Q: What does HSEsol give for Cu2Ga2S3Se (space group Pc) (remark: doubtful: it includes the strain energy of another functional's geometry)?
A: The energy relative to the C2 order with 50% unlike pairs is 0.942 meV/atom.